Formula & Symmetry & Case & Method & Remark & Result & observed \\
\hline
AlNaTe$_{2}$ & P$\bar{3}$m1 & - & GGA-PBEsol & - & CBM effective mass 0.32 mₑ & - \\
NiCuNb & Imma & (1,1) superlattice & r²SCAN & - & formation enthalpy 0.0 eV/atom & - \\
W$_{2}$MnMgO$_{8}$ & P$\bar{1}$ & (2,2) superlattice & HISS & not the ground state & magnetic moment per atom 0.4 μB/atom & - \\
Co2TeSeS2 & Pm, no. 6 & superlattice period 1 + 1 & MACE-MPA-0 (machine-learned potential) & - & mean atomic volume 17 Å³/atom & - \\
L11 PtCu & R-3m & - & rSCAN & - & DOS near E$_{F}$ (about ±0.4 eV) 0.471 states/eV per atom & - \\
RhIrCr$_{2}$Nb$_{4}$ & P4/mmm & (1,1) superlattice & r2SCAN-L & - & calculated VBM–CBM gap 0.0 eV & - \\
GaTiSc & P4/nmm & - & optPBE-vdW & doubtful: it includes the strain energy of another functional's geometry & formation enthalpy -0.4 eV/atom & - \\
anatase-type SnO$_{2}$ & I4$_{1}$/amd & - & GGA-PBEsol & - & average ε$_{∞}$ 4.188; long-wavelength refractive index n$_{∞}$ averaged over polarisation directions 2.046 & SnO2 (P42/mnm): refractive index = 1.997 (at 589 nm); SnO2 (rutile, P42/mnm): electronic permittivity = 4 \\